Computed values

monoclinic hafnia (space group P2₁/c), Sr–F defect pair (Sr_Hf–Fᵢ), charge -3, atom: F with 3 Hf at 2.21 to 2.82 Å, 7 O at 2.36 to 2.75 Å and 1 Sr at 2.48 Å, part of the defect by HSE06 ΔSCF on r²SCAN geometries (remark: such values missed their lab check, which had only other elements) → F 1s core-level binding energy shift relative to substitutional F on the O site in charge state +1 -2.49 eV
hexagonal lanthana, F–Ge defect pair (F_O–Ge_La), charge +1, spin 1/2, on the O site with 6 La at a mean 2.73 Å, about Cs symmetry, nucleus: La with 7 O at 2.34 to 2.70 Å, 3.48 Å from the atom with the most spin by DD-PBE0 on HSE06 geometries (remark: this charge is never the stable one) → spin-up minus spin-down electron count in the atom's Voronoi cell 0.005 electrons
H-Ge(111) surface with each top Ge atom singly terminated, etch step (*Ge)Ge(OH)3 + H2O(g) → *GeH + Ge(OH)4(g) (H2O breaking the last Ge-Ge back bond; once the site has reacted with 2 H2O), cell area 1.25 nm² by r²SCAN+rVV10 (remark: this method missed its lab check on barriers; may include the relief of strain in an etched pit) → energy barrier for the back reaction from the adsorbed product complex 1.51 eV
a-InZnO (In:Zn = 1:3), Zn atom (bonded to 4 O at 1.93 to 2.02 Å), quenched sample no. 5, free of defects by LAK on r²SCAN geometries (remark: such values missed their lab check; a learned potential made the glass) → zinc-67 quadrupolar coupling C_Q 29.9 MHz
W at the Rh/TaN coincidence phase boundary, (111) plane of Rh against the Ta-terminated (0001) plane of WC-type TaN, one solute per 1.00 nm² of interface, lattice-matched at 16:13 surface cells with a 13.9° twist, mismatch strain of 1.5% and 1.5% taken up by TaN by r²SCAN (remark: not checked against measurements; an idealized interface, with no sites tried inside the TaN; the host has moments that may be an artifact; the conductor would break within itself first) → E_seg^FS, solute from a bulk substitutional site in Rh to the Rh fracture surface (negative = binding) -0.31 eV
pristine AlN (101̄0) facet, surface Al atom (bonded to 3 N, and to C of the adsorbate; 0.1 Å above the adsorbate-free surface's top heavy atom) beside reacted AlEt3 (split into C4H10Al (on Al and N) and C2H5 (on Al)), areal coverage of 1.08 per square nanometer by PBEsol ΔSCF on r²SCAN+rVV10 geometries (remark: its lab check passed, but had no case like this; other products may be lower) → XPS chemical shift of Al 2p3/2 from the substrate component -0.03 eV
reaction AlCpCl* → AlCl* + (Cp)* on Al/Cu-terminated θ-CuAl2(101) by optB88-vdW//rev-vdW-DF2 (remark: this method puts whole depositions too far uphill) → ΔE of reaction with adsorbates at infinite separation 0.18 eV
a-InGaO (In:Ga = 1:2), O atom (bonded to 3 In; 3.39 Å from the defect) at an O vacancy (charge +2; the missing O was bonded to 3 In and 1 Ga; nearest metals In at 2.3 Å, In at 2.3 Å, Ga at 2.5 Å, In at 2.9 Å and Ga at 3.6 Å) by r²SCAN (remark: not checked against measurements; a learned potential made the glass; includes a lasting rearrangement of the glass; without the cell's charged background, about 0.2 eV higher per unit of positive charge; with the core hole its sign may differ) → initial-state O 1s core-level binding energy shift relative to the O average in the defect-free film 0.11 eV, defect-induced initial-state shift in the O 1s binding energy of the same atom 0.15 eV
a-In–Ga–Zn–O with cation ratio In:Ga:Zn = 3:1:2, O atom (bonded to 3 In and 1 Ga; 3.52 Å from the defect) at an O vacancy holding one H (charge -1; as H on metal; the missing O was bonded to 1 In, 1 Ga and 2 Zn; nearest metals Ga at 2.0 Å, Zn at 2.1 Å, Zn at 2.1 Å, In at 2.5 Å and Ga at 3.3 Å) by r²SCAN (remark: not checked against measurements; a learned potential made the glass; it may ionize in a larger cell; metals trap two of the electrons, and in HSE06 such forms are almost never as stable as charge +1; without the cell's charged background, about 0.2 eV higher per unit of positive charge; with the core hole its sign may differ) → initial-state O 1s core-level binding energy shift relative to the O average in the defect-free film 0.12 eV, defect-induced initial-state shift in the O 1s binding energy of the same atom -0.20 eV
nickel interstitial in amorphous SrTiO₃, +2 charge state, Fermi level at the middle of the gap, averaged over supercells using the most stable site in each by DD-PBE0 on r²SCAN geometries (remark: not checked against measurements; a learned potential made the glass) → E_sol vs. isolated Ni atom -4.22 eV
gallium nitride, In–vacancy defect pair (In_Ga–V_Ga), charge 0, spin 3/2, about Cs symmetry, nucleus: Ga with 4 N at 1.93 to 1.94 Å, 1.94 Å from the atom with the most spin by PBEsol on HSE06 geometries (remark: the isotropic part lacks core polarization) → ⁶⁹Ga isotropic hyperfine coupling -27.3 MHz, anisotropic part (A∥ − a_iso)/2 of the ⁶⁹Ga hyperfine interaction 1.08 MHz
Nb (space group Im-3m), free-standing 1.54 nm diameter [110] nanowire, 48 atoms per repeat by r²SCAN (remark: not checked against measurements; magnetic here, unlike the bulk, perhaps spuriously) → excess energy with respect to bulk at 0 K 0.730 eV/atom, energy relative to bulk, normalised to the nominal surface area (T = 0 K) 2.46 J/m^2
gas-phase HfH₃F···AlH₃ adduct formed prior to ligand exchange to HfH₄ and AlH₂F, singlet spin state by r²SCAN-D4//ωB97X-D3(BJ) (remark: not checked against measurements) → ΔH(298 K) relative to separated reactants -182.3 kJ/mol
gas-phase reaction Ru(C2H5)Cp(CO)2 + SiH3NHSiH3 → Ru(N(SiH3)2)Cp(CO)2 + C2H6, second reactant: a molecular model of an imide bridge; surface modeled: silicon nitride by ωB97X-D3(BJ) → entropy of reaction at 298 K and 1 bar -38.0 J/(mol K), reaction zero-point energy change ΔE_ZPE 0.2 kJ/mol
a-GaZnO (Ga:Zn = 5:1), Zn atom (bonded to 5 O; to 4 O without the defect; 2.50 Å from the defect) at interstitial H (charge -1; as a hydroxyl; nearest metals Ga at 2.2 Å, Zn at 2.5 Å, Ga at 2.5 Å, Ga at 2.7 Å and Ga at 3.1 Å) by HSE06 on r²SCAN geometries (remark: such values missed their lab check; a learned potential made the glass; metals trap two of the electrons; includes a lasting rearrangement of the glass) → zinc-67 quadrupolar coupling C_Q 21.9 MHz
a-GaZnO (Ga:Zn = 2:1), Ga atom (bonded to 4 O; 2.43 Å from the defect) at interstitial H (charge -1; as a hydroxyl; nearest metals Ga at 2.4 Å, Zn at 2.5 Å, Zn at 2.6 Å, Zn at 2.6 Å and Ga at 2.7 Å) by LAK on r²SCAN geometries (remark: such values missed their lab check; a learned potential made the glass; metals trap two of the electrons; includes a lasting rearrangement of the glass) → ⁷¹Ga quadrupolar coupling constant C_Q 12.2 MHz
cubic Y2O3 (space group Ia-3), interstitial H next to interstitial H, charge +1, spin 1/2, about C1 symmetry, nucleus: O with 4 Y at 2.26 to 2.32 Å and 1 H at 2.43 Å, 2.43 Å from the atom with the most spin by DD-PBE0 on HSE06 geometries (remark: this charge is never the stable one) → a_iso(¹⁷O) -18.0 MHz, electron–nuclear dipolar coupling constant T for ¹⁷O (A∥ = A_iso + 2T) -11.6 MHz, electric quadrupole interaction constant eQV_zz/h of O-17 -1.26 MHz, spin-up minus spin-down electron count in the atom's Voronoi cell 0.066 electrons
InGaZnO₄ (amorphous, low density, 5.24 g/cm³), O atom (bonded to 1 In, 1 Ga and 1 Zn; 2.62 Å from the defect) at an O vacancy with one H 2.8 Å away (charge -1; as H on metal; the missing O was bonded to 2 Ga and 2 Zn; the metals nearest to the vacant site are Ga at 1.5 Å, Ga at 1.6 Å, Zn at 2.5 Å, Zn at 2.8 Å and Ga at 3.6 Å) by r²SCAN (remark: such values missed their lab check; a learned potential made the glass; metals trap two of the electrons, and in HSE06 such forms are almost never as stable as charge +1) → ¹⁷O quadrupolar coupling constant C_Q 5.28 MHz, η_Q 0.47
titanium monosilicide (space group Pnma), Geᵢ diffusion, b < c < a by RPBE on r²SCAN geometries (remark: not checked against measurements) → migration energy along [010] 1.79 eV, activation energy for migration in three dimensions 2.07 eV, transition-state solution energy of Ge, highest saddle, vs. elemental bulk Ge 5.88 eV, E_int − E_min, with E_int for the true interstitial and E_min for the lowest-energy form, on a host site 0.55 eV, interstitial migration energy E_m along a path that never takes a substitutional site 1.24 eV
a-In–Ga–Zn–O with cation ratio In:Ga:Zn = 5:1:6, In atom (bonded to 5 O; 3.33 Å from the defect) at interstitial H (charge +1; as a hydroxyl; nearest metals Ga at 2.4 Å, In at 2.6 Å, Zn at 2.9 Å, In at 3.1 Å and In at 3.2 Å) by r²SCAN (remark: such values missed their lab check, which had only other elements; a learned potential made the glass; the sign means little, as η is near 1) → quadrupole coupling constant C_Q of ¹¹⁵In 177 MHz, η_Q 0.94
interstitial H near the HfO₂/In-terminated InP(001) interface, 4.3 Å into the amorphous HfO2 from interface 1, the upper cation-terminated (001) face of InP against HfO2, bonded to 1 O at charge +1, bonded to 3 Hf at charge -1 by TASK (remark: one site in one model; one charge is only metastable; includes a wider rearrangement of the stack; its depth differs with its charge; the same calculation in HSE06 missed its lab check) → thermodynamic charge transition level ε(+1/-1) referenced to the InP valence band maximum 1.89 eV
N₃Nb₄ (space group I4/mmm), Ir incorporated on the N sublattice (Ir_N), most favorable crystallographically distinct site, rich conditions limited only by the pure elements or spontaneous vacancies, no other intermetallics or compounds included by optB86b-vdW on r²SCAN geometries (remark: not checked against measurements) → solution energy of Ir under Nb-rich conditions, relative to bulk Ir 4.34 eV, solution energy of Ir under N-rich conditions, relative to bulk Ir 7.03 eV
α-cristobalite SiO₂(101) with a single-silanol density of 4.9 nm⁻², band of the O-H stretch of hydrogen-bonded OH bonded to Si (one mode per cell) at the reacting site before the step O-MoCl4* + N2H4 → O-MoCl3(NHNH2)* + HCl (earlier: MoCl5 binds at O-H and loses Cl as HCl), 1.6 nm² surface cell by rev-vdW-DF2 → avg. bond length (stretching bonds) 0.981 Å
transition state for gas-phase ligand exchange between Sn(CH₃)₄ and SiCl(CH₃)₃ to give Sn(CH₃)₃Cl and Si(CH₃)₄, on the singlet surface by ωB97X-D3(BJ) → length of the breaking Sn–C bond 2.24 Å, Mayer bond order for the Sn-C bond being cleaved 0.71, length of the breaking Si–Cl bond 2.68 Å, Mayer bond order for the Si-Cl bond being cleaved 0.43, forming Sn–Cl bond length 3.20 Å, Mayer bond order of the incipient Sn···Cl bond 0.19
single nitrogen vacancy near the interface of fully strained Al₀.₂₅Ga₀.₇₅N on (0001)-oriented GaN, 6.2 Å into the GaN from interface 2, the N face, (000-1), of GaN against Al0.25Ga0.75N, total charge +2, reaction: H in the N vacancy → the vacancy + H on a nearby anion by r²SCAN + harmonic transition-state theory (remark: one path at one site in one model; the products have a lower arrangement; only H's modes are counted; no tunnelling; not checked against measurements) → KIE (k_H/k_D) of the reverse reaction at 125 °C 4.0, KIE (k_H/k_D) of the reverse reaction at 400 °C 2.4
Mn replacing Al at the coincidence heterointerface of NiAl(110) and the Si-terminated (111) face of 3C-SiC, one solute per 1.16 nm² of interface, lattice-matched at 10:14 surface cells with a 10.9° twist, mismatch strain of 1.4% and -0.6% taken up by SiC by r²SCAN (remark: this method missed its lab check; an idealized interface, with no sites tried inside the SiC; may not be fully relaxed) → solute-induced change in the work of separation per solute atom in the Rice-Wang model, solute on the NiAl side after fracture (negative = embrittling) 0.24 eV, change in Griffith work of interfacial separation due to the solute, per unit area, solute on the NiAl free surface after cleavage 0.03 J/m^2
ordered In₀.₅Ga₀.₅As, Ga primary knock-on atom (PKA), ZB with CuAu ordering, 4 As nearest neighbours, 144-atom cell, 0 K, PKA direction ~3° off [111], 5° off the nearest-neighbour bond, straight-line miss distance 0.2 Å at the As atom 2.5 Å ahead, single run at 13.1 eV by HSE06 on r²SCAN geometries (remark: not checked against measurements) → E_stored (relaxed defect configuration) 3.60 eV
molybdenum interstitial in amorphous Zn₂SiO₄, in charge state 0, mean value across supercells by r²SCAN+rVV10 on r²SCAN geometries (remark: not checked against measurements; a learned potential made the glass; charge or spin leaves the guest in some cells; a saddle is unconfirmed; a lower path may be missing) → barrier to diffuse 10 Å from its lowest-energy site 2.94 eV
clean amorphous Al₂O₃, surface O atom (bonded to 2 Al, and to B of the adsorbate; 0.3 Å below the adsorbate-free surface's top heavy atom) beside intact adsorbed BCl3, areal coverage of 0.90 per square nanometer by r²SCAN+rVV10 (remark: one small patch, and a learned potential made the glass; at best metastable, as a reacted form is lower; a bond of the surface opens) → smallest bond length d(O–Al) 1.81 Å, longest O–Al bond 1.90 Å, r(O_surf–B_ads) 1.43 Å
the product complex of the gas-phase ligand exchange RuOF4 + AlI3 → RuOF3I + AlFI2, singlet by ωB97X-D3(BJ) → r_Ru–F (bond cleaved in the reaction) 2.26 Å, MBO(Ru–F) for the bond broken during the reaction 0.31, r_Al–I (bond cleaved in the reaction) 4.80 Å, MBO(Al–I) for the bond broken during the reaction 0.00, r_Ru–I (bond formed during the reaction) 2.51 Å, Mayer bond order of the Ru–I bond formed in the reaction 1.27
zincblende boron phosphide, Mn incorporated on the B sublattice (Mn_B) by r²SCAN → unpaired-spin count for q = 0 0.0, unpaired-spin count for q = -1 1, local magnetic moment on the Mn atom in charge state -1, within its PAW sphere 0.68 Bohr magnetons
zinc-blende InP (space group F-43m), Be on In's site next to a vacancy of P, charge +2, atom: In with 3 P at 2.49 to 2.50 Å, 3.1 Å from the defect by r²SCAN ΔSCF (remark: such values missed their lab check, which had only other elements; one k-point can split like atoms by about 0.3 eV) → binding-energy shift of the In 3d photoemission peak from its position in the defect-free material 1.02 eV, initial-state component of the indium 3d XPS chemical shift, referenced to the defect-free host 1.07 eV, core-hole screening component of the indium 3d XPS chemical shift vs. the defect-free crystal -0.05 eV